{"formula": "6H-perovskite Ba₃LuRu₂O₉", "xc": "r2SCAN meta-GGA", "bulk modulus K [GPa]": 134}
{"formula": "orthorhombic NiGe", "xc": "r2SCAN meta-GGA", "bulk modulus K [GPa]": 149}
{"formula": "monoclinic MnGe₂F₆", "sg": "P2₁/c, monoclinic", "xc": "r²SCAN+U", "bulk modulus K [GPa]": 14}
{"formula": "monoclinic NaH₂PO₄", "sg": "P2₁/c, monoclinic", "xc": "r2SCAN meta-GGA", "bulk modulus K [GPa]": 36}
{"formula": "trigonal Sr₂NiSn₆", "sg": "P3̄m1, trigonal", "xc": "r2SCAN meta-GGA", "bulk modulus K [GPa]": 42}
{"formula": "Y3CuGa2Al3", "sg": "P-62m", "xc": "r2SCAN meta-GGA", "bulk modulus K [GPa]": 86}
{"formula": "rhombohedral ordered YTe₀.₇₅S₀.₂₅", "sg": "R3̄m, rhombohedral", "xc": "r²SCAN+rVV10", "bulk modulus K [GPa]": 73}
{"formula": "triclinic Rb₂CuCr₄O₁₄·2H₂O", "sg": "P1̄, triclinic", "xc": "r2SCAN meta-GGA", "bulk modulus K [GPa]": 18}
{"formula": "orthorhombic AgAlSbS₄", "sg": "Imma, orthorhombic", "xc": "r2SCAN meta-GGA", "bulk modulus K [GPa]": 73}
{"formula": "hexagonal Ba₂Mg₂Sb₂O", "sg": "P6₃/mmc, hexagonal", "xc": "r²SCAN+rVV10", "bulk modulus K [GPa]": 46}
{"formula": "cubic FeIr", "sg": "Pm3̄m, cubic", "xc": "r2SCAN meta-GGA", "bulk modulus K [GPa]": 256}
{"formula": "Sr5(PO4)3Cl", "sg": "P63/m", "xc": "r2SCAN meta-GGA", "bulk modulus K [GPa]": 76}
{"formula": "tetragonal YRhGaAl₄", "sg": "P4/mmm, tetragonal", "xc": "r2SCAN meta-GGA", "bulk modulus K [GPa]": 101}
{"formula": "cubic MgPdCuSi", "sg": "F4̄3m, cubic", "xc": "r2SCAN meta-GGA", "bulk modulus K [GPa]": 129}
{"formula": "Ca3GaP3", "sg": "Pnma", "xc": "r2SCAN meta-GGA", "bulk modulus K [GPa]": 54}
{"formula": "orthorhombic CaLaIrGa", "sg": "Amm2, orthorhombic", "xc": "r2SCAN meta-GGA", "bulk modulus K [GPa]": 61}
{"formula": "Zr2IrPt", "sg": "Pmc21", "xc": "r2SCAN meta-GGA", "bulk modulus K [GPa]": 178}
{"formula": "La3Pd7Sb4", "sg": "C2/m", "xc": "r2SCAN meta-GGA", "bulk modulus K [GPa]": 105}
{"formula": "rhombohedral PdPt₂Ag", "sg": "R3̄m, rhombohedral", "xc": "r2SCAN meta-GGA", "bulk modulus K [GPa]": 202}
{"formula": "triclinic Tl₂Te₃O₇", "sg": "P1̄, triclinic", "xc": "r2SCAN meta-GGA", "bulk modulus K [GPa]": 24}
{"formula": "Mg2Ir2Zn", "sg": "Immm", "xc": "r2SCAN meta-GGA", "bulk modulus K [GPa]": 124}
{"formula": "Ag3Sn2Ge3P6", "sg": "I-43m", "xc": "r2SCAN meta-GGA", "bulk modulus K [GPa]": 70}
{"formula": "tetragonal Ca₂ScPt₇P₃", "sg": "I4̄m2, tetragonal", "xc": "r2SCAN meta-GGA", "bulk modulus K [GPa]": 162}
{"formula": "monoclinic SrCaYRuO₆", "sg": "Pc, monoclinic", "xc": "r2SCAN meta-GGA", "bulk modulus K [GPa]": 150}
{"formula": "tetragonal Ti₂TaP₂", "sg": "P4/mbm, tetragonal", "xc": "r2SCAN meta-GGA", "bulk modulus K [GPa]": 173}
{"formula": "hexagonal Y₃ZnAl₃Ge₂", "sg": "P6̄2m, hexagonal", "xc": "r2SCAN meta-GGA", "bulk modulus K [GPa]": 86}
{"formula": "tetragonal Cu₄ZrTe₄", "sg": "I4̄2m, tetragonal", "xc": "r²SCAN+rVV10", "bulk modulus K [GPa]": 60}
{"formula": "hexagonal La₃IrPd₂Sn₃", "sg": "P6̄2m, hexagonal", "xc": "r2SCAN meta-GGA", "bulk modulus K [GPa]": 96}
{"formula": "tetragonal Sc₅Ru₄Pt", "sg": "P4/mmm, tetragonal", "xc": "r2SCAN meta-GGA", "bulk modulus K [GPa]": 153}
{"formula": "tetragonal BaCa₂Zn₃", "sg": "P4/mmm, tetragonal", "xc": "r2SCAN meta-GGA", "bulk modulus K [GPa]": 31}
{"formula": "Mg2TaVO6", "sg": "R3", "xc": "r²SCAN+U", "bulk modulus K [GPa]": 189}
{"formula": "AuSn3Se2", "sg": "I4/mmm", "xc": "r²SCAN+rVV10", "bulk modulus K [GPa]": 64}